Relaxed structures from a DFT study of Pd on Ag's site at the 1/2⟨110⟩ edge dislocation in Ag (Fm-3m)

They can include metastable forms and reference structures, such as a clean host or a free molecule. Learned potentials proposed many of the starting structures, and made any amorphous part.

The defect in the dipole's cell (Ag743Pd), relaxed in PBEsol with the first 502 atoms held:
744
Lattice="44.7243 0 0 0.0742 28.0606 2.4825 0 0 9.93" pbc="T T T"
Ag 17.828 1.309 0.727
Ag 14.84 1.382 0.706
Ag 21.371 8.113 0.733
Ag 26.768 0.944 0.816
Ag 29.738 0.881 0.825
Ag 32.713 0.858 0.827
Ag 35.686 0.871 0.828
Ag 38.652 0.923 0.821
Ag 41.619 1.02 0.801
Ag 23.794 1.052 0.793
Ag 20.813 1.187 0.76
Ag 2.205 8.219 0.763
Ag 18.615 8.267 0.823
Ag 4.942 8.344 0.886
Ag 15.89 8.344 0.969
Ag 7.666 8.354 1.034
Ag 10.408 8.318 1.119
Ag 13.159 8.323 1.093
Ag 7.291 3.689 1.427
Ag 10.323 3.689 1.405
Ag 13.361 3.683 1.412
Ag 16.388 3.652 1.448
Ag 22.384 3.413 1.539
Ag 1.283 3.509 1.516
Ag 19.396 3.549 1.497
Ag 4.277 3.631 1.471
Ag 28.517 10.221 1.529
Ag 31.339 10.193 1.513
Ag 34.165 10.188 1.512
Ag 36.99 10.206 1.524
Ag 39.812 10.262 1.542
Ag 28.304 3.215 1.581
Ag 31.247 3.175 1.585
Ag 34.188 3.17 1.587
Ag 37.128 3.201 1.586
Ag 25.353 3.294 1.567
Ag 40.073 3.27 1.574
Ag 43.03 3.377 1.551
Ag 25.702 10.288 1.553
Ag 22.903 10.407 1.585
Ag 42.62 10.367 1.566
Ag 20.121 10.562 1.635
Ag 39.712 17.345 1.584
Ag 25.831 17.373 1.585
Ag 17.342 10.686 1.708
Ag 23.053 17.515 1.652
Ag 20.268 17.665 1.696
Ag 17.464 17.769 1.726
Ag 14.562 10.723 1.789
Ag 8.808 5.973 2.09
Ag 11.844 5.965 2.076
Ag 14.892 5.957 2.115
Ag 32.773 19.72 2.148
Ag 17.975 5.896 2.209
Ag 5.738 5.956 2.161
Ag 30.025 19.703 2.204
Ag 35.52 19.691 2.205
Ag 41.464 5.625 2.344
Ag 23.972 5.651 2.331
Ag 44.409 5.737 2.311
Ag 21.005 5.773 2.288
Ag 2.676 5.865 2.253
Ag 32.761 12.556 2.338
Ag 27.299 19.698 2.344
Ag 38.246 19.675 2.345
Ag 29.819 5.511 2.363
Ag 32.726 5.492 2.366
Ag 35.631 5.503 2.367
Ag 38.542 5.545 2.361
Ag 26.904 5.562 2.354
Ag 27.154 12.611 2.386
Ag 29.958 12.569 2.353
Ag 35.565 12.558 2.35
Ag 38.371 12.588 2.378
Ag 24.356 12.707 2.422
Ag 41.173 12.672 2.41
Ag 21.567 12.853 2.458
Ag 18.78 12.996 2.5
Ag 24.57 19.807 2.48
Ag 40.269 26.726 2.541
Ag 25.29 26.754 2.535
Ag 22.306 26.885 2.501
Ag 19.326 27.015 2.471
Ag 16.354 27.112 2.452
Ag 15.985 13.076 2.55
Ag 21.801 19.961 2.551
Ag 18.983 20.08 2.573
Ag 31.277 26.631 2.572
Ag 34.289 26.625 2.573
Ag 37.287 26.649 2.564
Ag 28.276 26.666 2.561
Ag 19.32 1.252 3.226
Ag 13.339 1.399 3.183
Ag 16.335 1.353 3.197
Ag 31.307 7.837 3.17
Ag 34.17 7.833 3.171
Ag 25.595 7.933 3.179
Ag 28.447 7.867 3.174
Ag 37.033 7.854 3.174
Ag 39.893 7.911 3.177
Ag 22.768 8.042 3.195
Ag 42.737 8.008 3.181
Ag 0.821 8.142 3.21
Ag 28.582 14.949 3.192
Ag 31.373 14.935 3.154
Ag 34.161 14.929 3.153
Ag 36.953 14.933 3.188
Ag 25.787 15.014 3.243
Ag 39.749 14.986 3.238
Ag 28.253 0.907 3.305
Ag 31.225 0.865 3.309
Ag 34.2 0.86 3.31
Ag 37.169 0.891 3.308
Ag 25.282 0.993 3.289
Ag 40.134 0.966 3.295
Ag 22.304 1.118 3.26
Ag 43.105 1.082 3.269
Ag 19.987 8.192 3.252
Ag 3.578 8.291 3.299
Ag 22.998 15.146 3.287
Ag 20.211 15.298 3.324
Ag 17.251 8.322 3.375
Ag 6.304 8.363 3.445
Ag 17.415 15.407 3.36
Ag 20.63 22.358 3.43
Ag 17.692 22.455 3.404
Ag 14.527 8.338 3.522
Ag 23.609 22.231 3.481
Ag 9.034 8.334 3.572
Ag 11.785 8.315 3.603
Ag 26.657 22.117 3.568
Ag 38.895 22.092 3.571
Ag 29.737 22.073 3.653
Ag 32.779 22.068 3.678
Ag 35.819 22.06 3.653
Ag 5.781 3.67 3.93
Ag 8.806 3.692 3.894
Ag 11.843 3.686 3.887
Ag 14.876 3.675 3.91
Ag 32.771 17.316 3.92
Ag 35.542 17.3 3.949
Ag 23.871 3.349 4.037
Ag 41.549 3.32 4.047
Ag 44.516 3.442 4.017
Ag 20.892 3.481 4.002
Ag 2.778 3.575 3.977
Ag 17.894 3.609 3.955
Ag 27.108 10.249 4.022
Ag 29.928 10.204 4.002
Ag 32.752 10.188 3.993
Ag 35.578 10.193 3.999
Ag 38.402 10.228 4.015
Ag 24.3 10.341 4.05
Ag 41.218 10.309 4.035
Ag 27.222 17.332 4.026
Ag 30.001 17.311 3.951
Ag 38.321 17.31 4.025
Ag 26.83 3.249 4.058
Ag 29.776 3.19 4.066
Ag 32.718 3.168 4.068
Ag 35.658 3.181 4.069
Ag 38.599 3.23 4.064
Ag 44.016 10.436 4.065
Ag 21.511 10.482 4.09
Ag 24.442 17.438 4.104
Ag 18.733 10.634 4.151
Ag 15.952 10.715 4.233
Ag 21.663 17.594 4.159
Ag 18.868 17.723 4.195
Ag 22.225 24.591 4.223
Ag 19.252 24.716 4.192
Ag 13.175 10.72 4.3
Ag 31.262 24.349 4.346
Ag 34.299 24.343 4.347
Ag 28.23 24.369 4.316
Ag 37.328 24.352 4.319
Ag 25.218 24.456 4.268
Ag 16.433 5.937 4.64
Ag 7.278 5.972 4.6
Ag 10.327 5.968 4.559
Ag 13.363 5.963 4.571
Ag 31.397 19.716 4.645
Ag 34.149 19.71 4.645
Ag 19.499 5.839 4.736
Ag 4.199 5.92 4.693
Ag 28.363 5.532 4.842
Ag 31.273 5.498 4.847
Ag 34.178 5.494 4.849
Ag 37.086 5.52 4.848
Ag 25.441 5.602 4.827
Ag 40.001 5.581 4.837
Ag 22.495 5.708 4.795
Ag 42.932 5.678 4.812
Ag 1.173 5.801 4.769
Ag 31.359 12.56 4.825
Ag 34.163 12.555 4.823
Ag 36.968 12.568 4.845
Ag 28.661 19.69 4.751
Ag 36.885 19.673 4.752
Ag 28.556 12.584 4.85
Ag 39.773 12.623 4.877
Ag 25.754 12.651 4.886
Ag 22.96 12.776 4.922
Ag 25.937 19.738 4.901
Ag 17.839 27.069 4.942
Ag 20.174 12.93 4.96
Ag 17.383 13.045 5.007
Ag 23.192 19.886 5.006
Ag 20.397 20.026 5.048
Ag 26.782 26.703 5.033
Ag 38.779 26.68 5.037
Ag 23.798 26.817 5.001
Ag 20.815 26.952 4.968
Ag 29.774 26.643 5.051
Ag 32.783 26.625 5.056
Ag 35.791 26.632 5.053
Ag 32.767 14.932 5.63
Ag 35.556 14.927 5.65
Ag 20.813 1.187 5.725
Ag 17.828 1.309 5.692
Ag 14.84 1.382 5.671
Ag 29.877 7.848 5.654
Ag 32.739 7.832 5.652
Ag 35.602 7.84 5.655
Ag 27.019 7.895 5.659
Ag 38.464 7.878 5.658
Ag 24.177 7.982 5.667
Ag 41.318 7.954 5.66
Ag 21.371 8.113 5.698
Ag 44.147 8.07 5.673
Ag 2.206 8.219 5.728
Ag 29.979 14.938 5.652
Ag 38.352 14.95 5.695
Ag 27.184 14.973 5.7
Ag 24.391 15.073 5.749
Ag 26.768 0.944 5.781
Ag 29.738 0.881 5.79
Ag 32.713 0.858 5.792
Ag 35.686 0.87 5.793
Ag 38.651 0.923 5.786
Ag 41.619 1.02 5.766
Ag 23.794 1.052 5.758
Ag 18.615 8.267 5.788
Ag 21.605 15.224 5.789
Ag 18.814 15.36 5.824
Ag 4.942 8.344 5.851
Ag 15.89 8.344 5.934
Ag 22.113 22.297 5.934
Ag 19.157 22.411 5.897
Ag 7.666 8.354 5.999
Ag 25.123 22.168 6.002
Ag 10.408 8.318 6.084
Ag 13.159 8.323 6.058
Ag 28.201 22.086 6.099
Ag 37.353 22.067 6.1
Ag 31.261 22.07 6.155
Ag 34.295 22.064 6.155
Ag 4.277 3.631 6.436
Ag 7.291 3.689 6.392
Ag 10.324 3.689 6.37
Ag 13.361 3.683 6.378
Ag 16.388 3.652 6.413
Ag 31.386 17.315 6.411
Ag 34.156 17.31 6.41
Ag 28.304 3.215 6.546
Ag 25.353 3.294 6.532
Ag 40.073 3.27 6.54
Ag 22.384 3.413 6.504
Ag 43.03 3.377 6.516
Ag 1.283 3.509 6.481
Ag 19.396 3.549 6.462
Ag 28.517 10.221 6.494
Ag 31.34 10.193 6.478
Ag 34.165 10.188 6.477
Ag 36.99 10.206 6.489
Ag 25.702 10.289 6.518
Ag 39.812 10.262 6.507
Ag 42.62 10.367 6.531
Ag 28.612 17.314 6.467
Ag 36.931 17.296 6.466
Ag 39.712 17.345 6.549
Ag 25.831 17.373 6.55
Ag 31.247 3.175 6.55
Ag 34.188 3.17 6.552
Ag 37.128 3.201 6.55
Ag 22.903 10.407 6.55
Ag 20.121 10.562 6.6
Ag 23.053 17.515 6.617
Ag 17.343 10.687 6.673
Ag 20.268 17.665 6.661
Ag 17.464 17.769 6.691
Ag 23.719 24.522 6.727
Ag 20.736 24.657 6.689
Ag 17.773 24.765 6.664
Ag 14.563 10.723 6.754
Ag 32.781 24.347 6.833
Ag 35.816 24.342 6.819
Ag 26.722 24.403 6.775
Ag 29.744 24.354 6.817
Ag 38.835 24.379 6.779
Ag 11.843 5.965 7.041
Ag 5.738 5.956 7.126
Ag 8.807 5.973 7.055
Ag 14.893 5.957 7.08
Ag 32.773 19.72 7.113
Ag 2.676 5.865 7.218
Ag 17.974 5.896 7.174
Ag 30.026 19.703 7.169
Ag 35.52 19.691 7.17
Ag 29.819 5.511 7.328
Ag 32.726 5.492 7.331
Ag 35.631 5.503 7.332
Ag 38.542 5.546 7.326
Ag 26.904 5.562 7.319
Ag 41.464 5.625 7.309
Ag 23.972 5.651 7.296
Ag 44.409 5.737 7.276
Ag 21.005 5.773 7.252
Ag 29.958 12.569 7.318
Ag 32.761 12.556 7.303
Ag 35.565 12.558 7.314
Ag 38.371 12.589 7.343
Ag 27.299 19.698 7.309
Ag 38.246 19.675 7.31
Ag 27.154 12.611 7.351
Ag 24.356 12.707 7.386
Ag 41.173 12.673 7.375
Ag 21.567 12.853 7.423
Ag 24.57 19.807 7.445
Ag 19.326 27.015 7.436
Ag 16.354 27.112 7.416
Ag 18.78 12.996 7.465
Ag 15.985 13.076 7.515
Ag 21.801 19.961 7.516
Ag 18.983 20.08 7.538
Ag 31.277 26.631 7.537
Ag 34.289 26.625 7.538
Ag 37.287 26.649 7.529
Ag 28.276 26.666 7.526
Ag 40.269 26.726 7.506
Ag 25.29 26.754 7.5
Ag 22.306 26.885 7.466
Ag 13.339 1.398 8.148
Ag 31.307 7.837 8.135
Ag 34.17 7.833 8.136
Ag 25.595 7.933 8.144
Ag 28.447 7.867 8.139
Ag 37.033 7.854 8.139
Ag 39.893 7.911 8.141
Ag 42.737 8.008 8.146
Ag 31.374 14.934 8.119
Ag 34.161 14.929 8.118
Ag 22.304 1.118 8.225
Ag 43.105 1.082 8.234
Ag 19.32 1.252 8.191
Ag 16.335 1.353 8.162
Ag 22.768 8.043 8.16
Ag 0.821 8.142 8.175
Ag 19.987 8.192 8.217
Ag 28.582 14.949 8.157
Ag 36.954 14.932 8.153
Ag 25.787 15.014 8.208
Ag 39.749 14.986 8.203
Ag 28.253 0.907 8.27
Ag 31.225 0.865 8.274
Ag 34.2 0.86 8.275
Ag 37.169 0.891 8.273
Ag 25.282 0.993 8.254
Ag 40.134 0.966 8.26
Ag 3.578 8.291 8.264
Ag 17.251 8.322 8.34
Ag 22.998 15.146 8.252
Ag 20.211 15.298 8.289
Ag 17.414 15.407 8.325
Ag 6.304 8.363 8.41
Ag 23.609 22.231 8.445
Ag 20.63 22.358 8.395
Ag 17.692 22.455 8.369
Ag 9.034 8.333 8.537
Ag 14.527 8.338 8.487
Ag 26.657 22.117 8.533
Ag 38.895 22.092 8.536
Ag 11.785 8.315 8.568
Ag 29.736 22.073 8.618
Ag 32.778 22.068 8.644
Ag 35.819 22.06 8.618
Ag 2.778 3.575 8.942
Ag 17.894 3.609 8.92
Ag 5.782 3.67 8.895
Ag 8.805 3.692 8.86
Ag 11.843 3.686 8.852
Ag 14.877 3.675 8.874
Ag 30 17.311 8.915
Ag 32.771 17.316 8.884
Ag 35.542 17.3 8.913
Ag 26.83 3.249 9.023
Ag 29.776 3.19 9.031
Ag 32.718 3.168 9.033
Ag 35.658 3.181 9.034
Ag 38.599 3.23 9.029
Ag 23.871 3.349 9.002
Ag 41.55 3.319 9.012
Ag 44.516 3.442 8.982
Ag 20.893 3.481 8.967
Ag 27.108 10.249 8.987
Ag 29.928 10.204 8.967
Ag 32.752 10.188 8.958
Ag 35.578 10.193 8.964
Ag 38.402 10.228 8.98
Ag 24.3 10.341 9.015
Ag 41.218 10.309 9
Ag 44.016 10.436 9.03
Ag 27.222 17.332 8.99
Ag 38.321 17.309 8.989
Ag 21.51 10.483 9.055
Ag 18.732 10.634 9.116
Ag 24.442 17.438 9.068
Ag 21.663 17.594 9.123
Ag 15.952 10.715 9.198
Ag 18.868 17.723 9.159
Ag 25.218 24.456 9.233
Ag 22.225 24.591 9.188
Ag 19.252 24.716 9.157
Ag 13.175 10.721 9.265
Ag 31.262 24.349 9.311
Ag 34.3 24.343 9.312
Ag 28.231 24.369 9.281
Ag 37.328 24.352 9.284
Ag 10.328 5.968 9.524
Ag 13.363 5.963 9.535
Ag 16.434 5.937 9.606
Ag 7.278 5.973 9.566
Ag 31.397 19.716 9.609
Ag 34.149 19.71 9.609
Ag 1.173 5.801 9.734
Ag 19.5 5.839 9.701
Ag 4.199 5.92 9.658
Ag 28.661 19.69 9.715
Ag 36.885 19.673 9.716
Ag 28.363 5.532 9.807
Ag 31.273 5.498 9.812
Ag 34.178 5.494 9.814
Ag 37.086 5.52 9.813
Ag 25.441 5.602 9.792
Ag 40.001 5.581 9.802
Ag 22.495 5.708 9.76
Ag 42.932 5.678 9.777
Ag 28.556 12.584 9.816
Ag 31.36 12.56 9.79
Ag 34.163 12.555 9.788
Ag 36.968 12.568 9.81
Ag 39.773 12.623 9.842
Ag 25.754 12.651 9.851
Ag 22.961 12.776 9.887
Ag 20.174 12.93 9.925
Ag 25.937 19.739 9.865
Ag 20.815 26.952 9.932
Ag 17.839 27.069 9.906
Ag 17.383 13.045 9.972
Ag 23.192 19.886 9.97
Ag 20.397 20.026 10.012
Ag 29.774 26.643 10.015
Ag 32.783 26.625 10.02
Ag 35.791 26.632 10.017
Ag 26.782 26.703 9.997
Ag 38.779 26.68 10.001
Ag 23.798 26.817 9.965
Ag 29.877 7.848 10.619
Ag 32.739 7.832 10.617
Ag 35.602 7.84 10.62
Ag 27.019 7.895 10.624
Ag 38.464 7.878 10.623
Ag 24.177 7.982 10.632
Ag 41.318 7.954 10.625
Ag 44.147 8.07 10.638
Ag 29.979 14.938 10.616
Ag 32.767 14.932 10.595
Ag 35.557 14.928 10.613
Ag 38.352 14.95 10.66
Ag 27.184 14.973 10.664
Ag 24.391 15.073 10.713
Ag 21.605 15.224 10.753
Ag 18.814 15.36 10.788
Ag 22.113 22.297 10.898
Ag 19.158 22.411 10.861
Ag 25.123 22.168 10.966
Ag 28.2 22.085 11.064
Ag 31.261 22.07 11.119
Ag 34.295 22.064 11.119
Ag 37.354 22.067 11.065
Ag 28.612 17.314 11.432
Ag 31.387 17.315 11.375
Ag 34.156 17.31 11.374
Ag 36.93 17.296 11.43
Ag 17.773 24.765 11.628
Ag 26.722 24.403 11.739
Ag 38.835 24.379 11.743
Ag 23.719 24.522 11.691
Ag 20.736 24.657 11.653
Ag 32.781 24.346 11.797
Ag 35.816 24.342 11.783
Ag 29.744 24.354 11.781
Ag 2.851 1.276 0.741
Ag 5.831 1.368 0.714
Ag 8.823 1.405 0.701
Ag 11.833 1.406 0.698
Ag 44.596 1.147 0.771
Ag 0.684 10.512 1.604
Ag 3.462 10.66 1.665
Ag 6.243 10.736 1.747
Ag 42.492 17.479 1.652
Ag 0.551 17.63 1.697
Ag 3.353 17.748 1.722
Ag 6.171 17.836 1.727
Ag 14.644 17.824 1.748
Ag 9.02 10.731 1.815
Ag 11.79 10.718 1.832
Ag 8.996 17.844 1.755
Ag 11.821 17.844 1.76
Ag 43.964 12.809 2.443
Ag 7.437 27.15 2.447
Ag 10.405 27.172 2.443
Ag 13.382 27.162 2.445
Ag 2.026 12.96 2.48
Ag 4.818 13.07 2.524
Ag 40.978 19.774 2.481
Ag 43.251 26.848 2.508
Ag 1.506 26.977 2.478
Ag 4.473 27.086 2.457
Ag 7.613 13.108 2.573
Ag 10.405 13.104 2.603
Ag 13.192 13.098 2.594
Ag 43.749 19.925 2.553
Ag 1.847 20.05 2.574
Ag 4.699 20.139 2.56
Ag 7.538 20.188 2.562
Ag 10.405 20.201 2.582
Ag 13.271 20.192 2.582
Ag 16.133 20.155 2.579
Ag 1.36 1.215 3.239
Ag 4.34 1.33 3.209
Ag 7.324 1.394 3.188
Ag 10.328 1.409 3.181
Ag 42.54 15.107 3.282
Ag 0.601 15.259 3.318
Ag 3.395 15.386 3.348
Ag 6.198 15.465 3.373
Ag 9.004 15.479 3.406
Ag 11.808 15.476 3.414
Ag 14.612 15.459 3.394
Ag 0.201 22.323 3.433
Ag 3.14 22.427 3.405
Ag 6.052 22.5 3.397
Ag 8.955 22.533 3.386
Ag 11.861 22.538 3.386
Ag 14.772 22.514 3.391
Ag 41.944 22.196 3.484
Ag 2.074 10.591 4.115
Ag 41.102 17.404 4.103
Ag 4.852 10.709 4.188
Ag 43.882 17.557 4.161
Ag 1.951 17.695 4.194
Ag 4.761 17.791 4.208
Ag 7.582 17.838 4.225
Ag 10.408 17.847 4.242
Ag 13.233 17.837 4.239
Ag 16.055 17.801 4.22
Ag 43.33 24.554 4.228
Ag 1.578 24.682 4.197
Ag 4.53 24.782 4.181
Ag 7.472 24.842 4.172
Ag 16.297 24.804 4.174
Ag 10.41 24.864 4.167
Ag 13.351 24.852 4.168
Ag 7.633 10.738 4.269
Ag 10.405 10.722 4.314
Ag 40.338 24.426 4.272
Ag 42.57 12.736 4.909
Ag 0.633 12.886 4.944
Ag 39.61 19.711 4.901
Ag 5.954 27.125 4.935
Ag 14.868 27.142 4.929
Ag 8.921 27.168 4.928
Ag 11.895 27.173 4.927
Ag 3.421 13.024 4.984
Ag 6.216 13.098 5.031
Ag 42.357 19.85 5.009
Ag 41.76 26.783 5.007
Ag 44.74 26.915 4.975
Ag 2.989 27.038 4.95
Ag 9.009 13.109 5.075
Ag 11.798 13.102 5.087
Ag 14.588 13.092 5.057
Ag 0.429 19.993 5.051
Ag 3.27 20.101 5.058
Ag 17.56 20.123 5.059
Ag 6.118 20.168 5.06
Ag 8.971 20.198 5.063
Ag 11.839 20.2 5.066
Ag 14.703 20.178 5.063
Ag 44.595 1.149 5.737
Ag 2.851 1.276 5.706
Ag 5.831 1.368 5.68
Ag 8.823 1.405 5.666
Ag 11.834 1.407 5.664
Ag 41.147 15.039 5.743
Ag 43.934 15.184 5.784
Ag 1.998 15.329 5.817
Ag 4.796 15.431 5.844
Ag 16.013 15.44 5.86
Ag 7.601 15.474 5.875
Ag 10.405 15.48 5.897
Ag 13.209 15.472 5.89
Ag 43.44 22.261 5.937
Ag 1.671 22.381 5.9
Ag 4.595 22.468 5.886
Ag 7.506 22.521 5.877
Ag 10.411 22.541 5.869
Ag 13.317 22.53 5.87
Ag 16.23 22.489 5.878
Ag 40.429 22.137 6.005
Ag 0.685 10.513 6.569
Ag 3.462 10.661 6.631
Ag 42.492 17.479 6.618
Ag 6.243 10.736 6.712
Ag 0.554 17.632 6.663
Ag 3.357 17.751 6.687
Ag 6.171 17.819 6.7
Ag 8.992 17.847 6.72
Ag 11.818 17.846 6.726
Ag 14.644 17.824 6.713
Ag 41.836 24.488 6.732
Ag 0.093 24.622 6.694
Ag 3.054 24.737 6.67
Ag 6.002 24.811 6.661
Ag 14.824 24.833 6.652
Ag 8.943 24.858 6.652
Ag 11.882 24.863 6.65
Ag 9.02 10.732 6.78
Ag 11.79 10.719 6.797
Ag 43.965 12.809 7.408
Ag 2.027 12.962 7.446
Ag 40.978 19.774 7.446
Ag 1.502 26.981 7.445
Ag 4.473 27.086 7.423
Ag 7.437 27.151 7.412
Ag 10.409 27.176 7.41
Ag 13.383 27.163 7.41
Ag 4.818 13.071 7.49
Ag 7.613 13.109 7.539
Ag 43.749 19.926 7.519
Ag 1.846 20.053 7.539
Ag 10.405 20.204 7.548
Ag 13.271 20.193 7.548
Ag 16.133 20.155 7.544
Ag 43.25 26.849 7.474
Ag 10.403 13.107 7.569
Ag 13.192 13.099 7.559
Ag 4.698 20.139 7.557
Ag 7.538 20.188 7.56
Ag 10.327 1.409 8.146
Ag 1.361 1.214 8.204
Ag 4.341 1.329 8.173
Ag 7.324 1.393 8.153
Ag 42.541 15.108 8.247
Ag 0.603 15.26 8.283
Ag 3.399 15.394 8.315
Ag 6.198 15.465 8.343
Ag 9.001 15.487 8.373
Ag 11.807 15.478 8.379
Ag 14.611 15.46 8.359
Ag 41.945 22.196 8.449
Ag 0.198 22.324 8.399
Ag 3.134 22.43 8.371
Ag 6.053 22.484 8.369
Ag 8.961 22.536 8.352
Ag 11.864 22.54 8.353
Ag 14.772 22.514 8.356
Ag 2.073 10.591 9.079
Ag 41.103 17.405 9.069
Ag 43.884 17.558 9.125
Ag 4.531 24.777 9.144
Ag 7.471 24.837 9.135
Ag 16.297 24.804 9.139
Ag 10.412 24.865 9.134
Ag 13.353 24.853 9.133
Ag 4.853 10.71 9.153
Ag 7.633 10.739 9.234
Ag 1.955 17.698 9.16
Ag 4.769 17.807 9.183
Ag 10.404 17.849 9.208
Ag 13.231 17.838 9.203
Ag 16.055 17.802 9.185
Ag 7.574 17.853 9.199
Ag 40.338 24.426 9.237
Ag 43.329 24.555 9.194
Ag 1.576 24.683 9.164
Ag 10.405 10.722 9.278
Ag 42.57 12.736 9.873
Ag 0.633 12.886 9.908
Ag 3.421 13.025 9.948
Ag 39.611 19.71 9.866
Ag 44.74 26.916 9.941
Ag 2.99 27.036 9.915
Ag 5.955 27.122 9.898
Ag 14.869 27.142 9.894
Ag 8.92 27.166 9.893
Ag 11.895 27.173 9.892
Ag 6.216 13.1 9.997
Ag 9.009 13.11 10.04
Ag 14.588 13.092 10.022
Ag 42.359 19.85 9.974
Ag 0.436 19.993 10.016
Ag 3.282 20.101 10.023
Ag 17.559 20.122 10.024
Pd 6.116 20.166 10.024
Ag 8.959 20.198 10.028
Ag 11.833 20.2 10.031
Ag 14.701 20.178 10.028
Ag 41.759 26.783 9.972
Ag 11.798 13.102 10.051
Ag 41.146 15.038 10.708
Ag 43.933 15.183 10.748
Ag 1.997 15.329 10.781
Ag 4.796 15.435 10.81
Ag 16.014 15.439 10.825
Ag 7.601 15.479 10.841
Ag 4.608 22.453 10.839
Ag 7.494 22.504 10.831
Ag 10.407 22.539 10.833
Ag 13.316 22.53 10.836
Ag 16.23 22.489 10.843
Ag 10.406 15.48 10.861
Ag 13.21 15.471 10.855
Ag 43.441 22.261 10.903
Ag 1.675 22.379 10.864
Ag 40.429 22.137 10.97
Ag 3.062 24.73 11.632
Ag 6.002 24.811 11.621
Ag 8.936 24.85 11.614
Ag 14.824 24.833 11.617
Ag 11.88 24.862 11.615
Ag 41.836 24.488 11.697
Ag 0.095 24.621 11.659
